Computed values

Calculations on TaGaAs (#5) with DFT-PBE yield a DOS within ~0.2 eV of E$_{F}$ of 0.426 states/eV per atom. With DFT (LDA), we obtain for BaSrZrNbO$_{6}$ (#99) (+2.4% biaxial strain in the (100) plane) a DOS within ~0.2 eV of E$_{F}$ of 0.238 states/eV per atom. With DFT-r2SCAN, we obtain for C40 tantalum digermanide (+0.5% uniaxial strain along [0001]) a DOS within ~0.2 eV of E$_{F}$ of 0.346 states/eV per atom, an E$_{strained}$ − E$_{unstrained}$ of 0.474 meV/atom and a σ$_{uniaxial}$ (tensile > 0) of 1.990 GPa. Calculations on a sheet of HfSSe (on the lattice of MoSSe) with DFT-PBEsol yield a DOS within ~0.2 eV of E$_{F}$ of 0.459 states/eV per atom. Calculations on RhGe (Pnma) (+2.4% shear strain between [001] and [010]) with DFT-PBE yield a DOS within ~0.2 eV of E$_{F}$ of 0.479 states/eV per atom, an E$_{strained}$ − E$_{unstrained}$ of 2.003 meV/atom and a shearing stress of 1.714 GPa. Calculations on B31 nickel monosilicide with MS2 yield a DOS within ~0.2 eV of E$_{F}$ of 0.271 states/eV per atom. With DFT-r2SCAN, we obtain for Ni$_{2}$AgIn$_{3}$ (#65) a DOS within ~0.2 eV of E$_{F}$ of 0.492 states/eV per atom. Calculations on Pt$_{3}$Pd$_{2}$Ge$_{2}$Si$_{3}$ (#65) with AM05 yield a DOS within ~0.2 eV of E$_{F}$ of 0.356 states/eV per atom. With DFT-PBE, we obtain for Ca$_{2}$TiMnO$_{6}$ (#123) (remark: not the ground state; doubtful) a DOS within ~0.2 eV of E$_{F}$ of 0.048 states/eV per atom and a spin polarisation near the Fermi level of 95.54 %. With DFT (LDA), we obtain for Ga$_{3}$PBiSb (#8) (remark: doubtful) a DOS within ~0.2 eV of E$_{F}$ of 0.030 states/eV per atom. With r²SCAN+rVV10, we obtain for ScBP2 (P-3m1) a DOS within ~0.2 eV of E$_{F}$ of 0.238 states/eV per atom. With DFT-PBE, we obtain for TaNb$_{2}$C$_{3}$ (#164) a DOS within ~0.2 eV of E$_{F}$ of 0.318 states/eV per atom. With DFT-r2SCAN, we obtain for ZrNbCN (#123) a DOS within ~0.2 eV of E$_{F}$ of 0.363 states/eV per atom and a mean Fermi speed of 7.820 10⁵ m/s. Calculations on RuIr (P-6m2) (-1% biaxial strain in the (10-10) plane) with WC yield a DOS within ~0.2 eV of E$_{F}$ of 0.830 states/eV per atom and a mean Fermi speed of 5.760 10⁵ m/s. Calculations on MgIn2O4 (I4/mmm) with rSCAN yield a DOS within ~0.2 eV of E$_{F}$ of 0.066 states/eV per atom. Calculations on PbCaRu2O6 (I-42m) with DFT (LDA) yield a DOS within ~0.2 eV of E$_{F}$ of 0.753 states/eV per atom, a spin polarisation near the Fermi level of -16.00 % and a largest atomic spin magnetic moment of 0.163 Bohr magnetons.